DFT results

| Crystal | Space group | Theory | ρλ along the worst axis [×10⁻¹⁶ Ω m²] |
|---|---|---|---|
| Ni-Ir-Au compound Ni2IrAu | P4/mmm | r2SCAN | 17.1 |